transition-state theory on optB88-vdW//r²SCAN+rVV10 predicts that the reaction HfCl4 → HfCl3* + Cl* at a full inhibitor layer of ethanol (bound by EtOH → C2H5O* + ½ H2; 5.9 per nm²) on bare molybdenum(110) (in-plane cell area 1.54 nm², pressure of the gas 10 Pa) (remark: not checked against measurements; a higher saddle may lie on the way; from a constrained structure, not a true saddle; includes a rearrangement of the surface; the inhibitors move aside, over an unknown barrier; the top may be a constrained point on the way into the layer; with estimated vibrations) has a log10 of the net turnover frequency in s⁻¹ at 150 °C, neglecting competing reactions of -7.0, a log10 of the net turnover frequency in s⁻¹ at 250 °C, neglecting competing reactions of -5.8 and a log10 of the net turnover frequency in s⁻¹ at 350 °C, neglecting competing reactions of -5.1. ωB97X-D3(BJ) gives SiH₂I₂ + Zn(C₂H₅)₂ → SiH₂ICH₂CH₃ + Zn(C₂H₅)I (gas-phase ligand exchange) a Δ_rS(298 K, 1 bar) of 0.7 J/(mol K) and a zero-point energy correction to the reaction enthalpy of 3.7 kJ/mol. rev-vdW-DF2 predicts that the reaction MoOCl4* → MoCl4* + O* on Si-terminated tetragonal MoSi2(112) precovered with 12.1 O per nm² (1.24 nm² cell) (remark: the layer has a lower arrangement that the search missed; the barrier may be too high, as the path starts above the reactants' lowest state; the surface itself rearranges; may include a further rebuilding of the surface) has a Mo-O bond length in the transition state (breaking bond) of 4.58 Å, a ν‡ (magnitude of the imaginary frequency, fixed slab) of 188 cm^-1, a net QTAIM charge on the adsorbate in the transition state of -1.33 e and a change in forward activation energy on including zero-point energy of -0.03 eV. ωB97X-D3(BJ) predicts that the gas-phase abstraction Al(N(CH3)2)3 + OH → Al(CH3NCH2)(N(CH3)2)2 + H2O has a Δ_rS(298 K, 1 bar) of 27.7 J/(mol K) and a zero-point energy correction to the reaction enthalpy of -3.1 kJ/mol. r²SCAN+rVV10//rev-vdW-DF2 predicts that Ti(C2H4)CpCl2 adsorbed on Al-terminated Al3Ti(110) (remark: the same calculation in rev-vdW-DF2 missed its lab check; some starts fell apart, so it may be short-lived) has a reaction energy to form it from solid titanium and gaseous CH₄, HCl and H₂ of 3.90 eV. HSE06 on r²SCAN geometries predicts that an O atom (bonded to 3 In at 2.04 to 2.08 Å) in melt-quenched amorphous InGaZnO₄ (quench rate 270 K/ps) (melt-quench model no. 2, without defects) (remark: such values missed their lab check; a learned potential made the glass) has an oxygen-17 quadrupolar coupling C_Q of 4.86 MHz. rev-vdW-DF2 gives an ordered monolayer of the carboxylic acid C5H10O2 (R-COOH → RCOO* + ½ H2, R = butyl) on bare TiN(100) surface (packing density 3.2 molecules/nm², 2 per supercell) (remark: this kind of calculation missed its lab check) a film thickness from the topmost atom of the uncoated substrate to the topmost atom of the monolayer, ignoring hydrogen of 4.6 Å. DD-PBE0 gives the fluorine-on-oxygen substitutional defect in amorphous indium-gallium-zinc oxide (In:Ga:Zn molar ratio of 4:2:3) (E_F = E_C, with ½F₂ and ½O₂ as reference states) (remark: a learned potential made the glass; not checked against measurements; some of its traps are shallow in r2SCAN, and may ionise in a larger cell) a SD of E_form over sites (charge state -1) of 0.48 eV. r²SCAN+rVV10 predicts that wurtzite Al0.75Sc0.25N with La on 8.33% of the cation sites ((0001) film at -2% biaxial strain, one quasi-random Al32Sc12La4N48 cell, uniform polarization reversal through the layered hexagonal structure) has an average relative displacement of anions and cations on polarization reversal of 1.217 Å and an average effective charge carried by an anion during switching of -2.92 e. ωB97X-D3(BJ) gives gaseous SeO2⁺ (doublet, cation of: selenium dioxide) a net atomic charge of selenium in the Hirshfeld scheme of 0.99 e, a least positive Hirshfeld partial charge among the oxygen atoms of -0.08 e, a maximum O partial atomic charge (Hirshfeld) of 0.08 e, a Hirshfeld spin density on Se of 0.05, a minimum Hirshfeld spin population on any O atom of 0.00 and a maximum Hirshfeld atomic spin population for O of 0.94. RPBE ΔSCF on r²SCAN+rVV10 geometries gives a surface Ir atom (bonded to O and 9 Ir, and to I of the adsorbate; 1.2 Å below the adsorbate-free surface's top heavy atom; one of 2 alike) beside reacted SiH2I2 (split into HISi (on Ir and O), OH (with O from the slab, with no bond to the surface) and I (on Ir)) on Ir(111) surface with a 1/4 ML (2×2) oxygen overlayer in fcc hollow sites (adsorbate coverage of 0.98 per nm²) (remark: its lab check passed, but had no case like this; other products may be lower) an Ir 4f7/2 binding energy (referenced to the Fermi level, calibrated to one measured line) of 60.66 eV and an Ir 4f7/2 CLS relative to the substrate component of -0.15 eV. ωB97M-V//ωB97X-D3(BJ) predicts that the gas-phase oxygen transfer Ru(C2H5)Cp(CO) + N2O → RuO(C2H5)Cp(CO) + N2 has a κ_Eckart (singlet path, highest TS, 100 °C) of 1.8, a κ_Eckart (singlet path, highest TS, 200 °C) of 1.4, a κ_Eckart (singlet path, highest TS, 300 °C) of 1.3 and a κ_Eckart (singlet path, highest TS, 400 °C) of 1.2.